First-principles data

amorphous InGaZnO4 (cooled at 270 K/ps), O atom (bonded to 2 In and 2 Zn at 2.06 to 2.21 Å), defect-free, quenched sample 6
functional: HSE06 on r2SCAN geometries
remark: such values missed their lab check; a learned potential made the glass
quadrupole coupling C_Q of ¹⁷O: 4.88 MHz

HfBr$_{4}$/m-WO$_{3}$(001) (clean surface), coverage 0.92 per nm², intact
functional: HSE06-D3//r2SCAN+rVV10
remark: not checked against measurements
adsorption energy (negative if bound): -1.71 eV

fluorinated wurtzite-type ZnO(10$\bar{1}$0) (restructured, F-bearing) after a surface HF uptake of 6.0 molecules/nm², 1.34 nm² cell
functional: r2SCAN+rVV10
remark: a rebuilt layer, which a real surface needn't reach; from a provisional projection
mean ICOHP of the intact back bonds to F, O before the modification (surface Zn bonded to 1 F of the added atoms): -1.55 eV
mean ICOHP of the intact back bonds to F, O after the modification (surface Zn bonded to 1 F of the added atoms): -1.43 eV

a parallel bilayer of WS2 midway between AbA BcB and AbA CaC stacking, under a vertical pressure of 0.5 GPa, sites lettered from the bottom, anions in capitals
functional: HSE06-D3(BJ) on r2SCAN+rVV10 geometries
remark: not checked against measurements; sensitive to the layer spacing, which this method didn't relax
energy (enthalpy) relative to AbA BcB stacking: 28.67 meV per unit cell